First-principles data

| compound | space group | case | functional | remark | result |
|---|---|---|---|---|---|
| (1 0 0)-oriented FeRuSrGe2 surface | I-4m2 | 8.2 Å thick | GGA-PBEsol | - | net moment 0.41 μB per atom |
| Tl2PdCuF6 | I4/mmm | neutral F vacancy, 30-atom cell | WC | - | density of states within about 0.4 eV of the Fermi level 0.281 states/eV per atom |
| Ca3Pt2Ge3 | P21/m | neutral Pt interstitial, 32-atom cell | r²SCAN | - | largest shift of a host atom 0.402 Å |
| D022 tantalum trialuminide | - | Au at the Al position (Au(Al)) (site 1 of 2), site fraction 1/27 | r²SCAN | - | lattice constant a 3.847 Å; lattice constant c 8.525 Å; mean distance from the doped site to its 12 nearest neighbours 2.834 Å; change in volume per atom 0.828 % |
| AlCuZr | P-6m2 | - | HSE | - | density of states within about 0.4 eV of the Fermi level 0.431 states/eV per atom |
| (1 0 0)-oriented ZnNi2Mn surface | I4/mmm | 5.6 Å thick | WC | - | density of states within about 0.2 eV of the Fermi level 0.560 states/eV per atom; spin polarisation near the Fermi level -21.05 %; largest spin moment on one atom 4.064 μB |
| (1 1 0)-oriented Ru2TaTi3 surface | P4/mmm | 4.3 Å thick | r²SCAN+SOC | - | surface energy 2.39 J/m² |
| Ag3Au | Cmcm | - | SevenNet-l3i5 (machine-learned potential) | - | volume 18.1 Å³ per atom |
| AgPd9Zr2 | P4/mmm | Ni at the Pd position (Ni(Pd)) (site 3 of 4), site fraction 1/18 | r²SCAN | - | density of states within about 0.4 eV of the Fermi level 0.587 states/eV per atom |
| GaIn5P5As | P3m1 | C at the P position (C(P)) (site 4 of 5), site fraction 1/20 | HSE | doubtful | theoretical widest gap near the Fermi level 0.907 eV; net spin moment of the cell 0.000 μB; largest spin moment on one atom 0.000 μB |
| (11-20)-oriented MoWTa2C4 surface | P3m1 | 7.4 Å thick | SG4 | - | density of states within about 0.2 eV of the Fermi level 0.557 states/eV per atom |
| (10-10)-oriented AlZn3Ca2 surface | P6_3/mmc | 9.6 Å thick | DFT-LDA | - | work function 1.91 eV |
| Ni4MgO8 | R-3m | - | vdW-DF2 | not the ground state | largest spin moment on one atom 1.560 μB |
| (1 0 0)-oriented Sn2SiGe3 surface | I-4m2 | 8.4 Å slab, dangling bonds saturated with H | HSE | - | theoretical band gap 1.23 eV |
| ScZrS | P4/nmm | neutral Sc-on-S antisite, 24-atom cell, from the pure elements | GGA-PBEsol | - | defect formation energy 5.18 eV |
| Ir2Ru3Mn | P2/m | - | GGA-PBEsol | - | mean distance from Ir to its 12 nearest neighbours 2.667 Å; mean distance from Ru to its 12 nearest neighbours 2.656 Å |
| cubic perovskite BZO | - | La at the Zr position (La(Zr)), site fraction 1/8 | optB88-vdW | - | net spin moment of the cell 0.999 μB; largest spin moment on one atom 0.122 μB |
| RhSrGe3 | I4mm | neutral Sr vacancy (V(Sr)), 25-atom supercell, referenced to the pure elements | BEEF-vdW | doubtful: it includes the strain energy of another functional's geometry | defect formation energy 3.36 eV |
| (1 0 1)-oriented Rh2BaB2 surface | I4/mmm | 7.3 Å thick | HISS+SOC | - | work function 3.83 eV |
| In3CuAg12 | P4/mmm | neutral In vacancy (V(In)) (site 1 of 2), supercell of 32 atoms | r²SCAN+rVV10 | - | density of states within about 0.4 eV of the Fermi level 0.286 states/eV per atom |
| CoV5 | Cmmm | neutral interstitial C (C(i)), supercell of 36 atoms | r²SCAN+rVV10 | - | density of states within about 0.4 eV of the Fermi level 0.979 states/eV per atom |
| Gd2OS2 | P21/c | (010) surface, 10.4 Å film | PET-OMat-S+D3(BJ) (machine-learned potential) | - | surface energy 1.28 J/m² |
| Cu3Na3P2Se8 | P1 | - | LAK | doubtful: it includes the strain energy of another functional's geometry | energy of formation -0.54 eV per atom |
| Cs2Pb2STe2 | C2/m | - | PBE0 | - | theoretical widest gap near the Fermi level 1.948 eV; theoretical gap between filled and empty levels 1.948 eV |